Computed values

In6As5P (P31m) was studied in r²SCAN, where its calculated band gap equals 0.28 eV.
a CaLaZnIn(110) slab (F-43m, No. 216) (10.7 Å thick film) was studied in HSE, where its calculated band gap equals 0.00 eV.